{"formula": "Sb2ScAlO6", "sg": "R3m, rhombohedral", "xc": "PBEsol", "ΔEf [eV/atom]": -2.32}
{"formula": "BeZnTe2", "sg": "I-42d", "xc": "r²SCAN", "ΔEf [eV/atom]": -0.51}
{"formula": "WRu4", "sg": "I4/m, tetragonal", "xc": "r²SCAN", "ΔEf [eV/atom]": 0.07}
{"formula": "InAlO3", "sg": "R3c", "xc": "SOGGA", "remark": "doubtful: it includes the strain energy of another functional's geometry", "ΔEf [eV/atom]": -2.31}
{"formula": "Ta5Ru6Cu", "sg": "Immm, orthorhombic", "xc": "vdW-DF2", "remark": "doubtful: it includes the strain energy of another functional's geometry", "ΔEf [eV/atom]": -0.25}
{"formula": "Ta2MoCrN4", "sg": "P-6m2, hexagonal", "xc": "r²SCAN", "ΔEf [eV/atom]": -0.70}
{"formula": "Co5NiCu", "sg": "R3m", "xc": "r2SCAN+rVV10", "remark": "doubtful: it includes the strain energy of another functional's geometry", "ΔEf [eV/atom]": 0.03}
{"formula": "SiCO4", "sg": "P1, triclinic", "xc": "SevenNet-0 (machine-learned potential)", "ΔEf [eV/atom]": -1.83}
{"formula": "In3NAsSb", "sg": "Cm", "xc": "PBEsol", "ΔEf [eV/atom]": 0.05}
{"formula": "NbW3", "sg": "Fm-3m, cubic", "xc": "WC", "remark": "doubtful: it includes the strain energy of another functional's geometry", "ΔEf [eV/atom]": -0.07}
{"formula": "Rh3Si", "sg": "I4/mcm, tetragonal", "xc": "rev-vdW-DF2", "remark": "doubtful: it includes the strain energy of another functional's geometry", "ΔEf [eV/atom]": -0.44}
{"formula": "HfTa2Nb2", "sg": "R-3m, rhombohedral", "xc": "PET-MAD-S 1.6 (machine-learned potential)", "ΔEf [eV/atom]": 0.01}
{"formula": "Rb2In2As2O", "sg": "C2/m, monoclinic", "xc": "HSE06", "remark": "doubtful: it includes the strain energy of another functional's geometry", "ΔEf [eV/atom]": -0.82}
{"formula": "Pd3Se2", "sg": "R32, rhombohedral", "xc": "PET-OMat-S (machine-learned potential)", "ΔEf [eV/atom]": -0.28}
{"formula": "Sr2MgBi2", "sg": "Cmc21", "xc": "LDA", "remark": "doubtful: it includes the strain energy of another functional's geometry", "ΔEf [eV/atom]": -0.84}
{"formula": "ScPd4Ga2Al", "sg": "R-3m, rhombohedral", "xc": "rev-vdW-DF2", "remark": "doubtful: it includes the strain energy of another functional's geometry", "ΔEf [eV/atom]": -0.76}
{"formula": "SrScPt2Ga2", "sg": "P-3m1, trigonal", "xc": "r²SCAN", "ΔEf [eV/atom]": -1.06}
{"formula": "KTl2F7", "sg": "Cmmm, orthorhombic", "xc": "r²SCAN", "ΔEf [eV/atom]": -2.25}
{"formula": "HfTa4Nb5", "sg": "P4/mmm, tetragonal", "xc": "vdW-DF3-opt1", "remark": "doubtful: it includes the strain energy of another functional's geometry", "ΔEf [eV/atom]": 0.03}
{"formula": "NiCu2", "sg": "P-3m1, trigonal", "xc": "LDA", "remark": "doubtful: it includes the strain energy of another functional's geometry", "ΔEf [eV/atom]": 0.01}
{"formula": "stannite Ag2CdGeSe4", "sg": "I-42m, tetragonal", "xc": "r²SCAN", "ΔEf [eV/atom]": -0.37}
{"formula": "SrRuRhP2", "sg": "I-4m2", "xc": "PBEsol", "ΔEf [eV/atom]": -1.01}
{"formula": "Fe5Ge", "sg": "P-3m1, trigonal", "xc": "PBEsol", "ΔEf [eV/atom]": -0.11}
{"formula": "Ti2Si", "sg": "I4/mcm, tetragonal", "xc": "HSE06", "remark": "doubtful: it includes the strain energy of another functional's geometry", "ΔEf [eV/atom]": -0.74}